Calculations on a Zn atom (bonded to 4 O; 3.41 Å from the defect) at an O vacancy (charge 0; the missing O was bonded to 1 In and 3 Zn; nearest metals In at 1.7 Å, Zn at 1.7 Å, Zn at 1.7 Å, Zn at 2.6 Å and Zn at 3.3 Å) in amorphous In-Zn-O with In:Zn = 1:1 with HSE06 on r²SCAN geometries (remark: such values missed their lab check; a learned potential made the glass) yield a zinc-67 quadrupolar coupling C_Q of -9.5 MHz.